First-principles data

Formula; Space group; Case; Functional; Remark; Result
self-supporting (010)-cut sheet of orthorhombic HfO2 (polar space group Pmn2_1, No. 31) made up of 6 layers of cations; -; planes indexed using lattice constants 3.4, 5.1, 3.8 Å, after adsorption of 2 H2O on each face of the 26 Å² cell; r2SCAN on r2SCAN+rVV10 geometries; "not checked against measurements; sensitive to the arrangement of H"; magnitude of the difference between its faces' vacuum levels 0.01 eV
bare α-quartz SiO2(0001), closed by siloxane bridges; -; one impact of a neutral 25 eV Kr atom, incident along the normal, aimed at a point 0.1 Å from the highest Si atom, on a line that passes 1.57 Å from O at the top and 1.51 Å from O 0.1 Å below the top, slab at 0 K, at the moment of the greatest force on the projectile; r2SCAN+rVV10 on r2SCAN geometries; "not checked against measurements; one trajectory, not a mean"; potential energy (relative to the slab at rest and the projectile far away) 12.99 eV
theta-Al2O3; C2/m; Hf on Al's site, charge 0, spin 1/2, on the Al site with 6 O at a mean 1.93 Å, about Cs symmetry, nucleus: Al with 6 O at 1.84 to 2.00 Å, 4.39 Å from the atom with the most spin; HSE06; the sign means little, as η is near 1; "quadrupole coupling eQVzz/h of ²⁷Al 4.36 MHz; field-gradient asymmetry η 0.94"
hydrogen-terminated silicon (100)-(2×1) with singly capped dimer atoms, modified by adding 2.5 × 10¹⁴ cm⁻² of HF; -; recoil ejection of H from the surface, H atom 0.31 Å below the topmost atom, with 1 H-Si bond to the surface, recoil along the outward surface normal, 1.18 nm² cell, 0 K; r²SCAN; Bader's method divides the host's own bonds unreliably; mean Bader charge of the Si bonded to it (before the kick) 0.68 e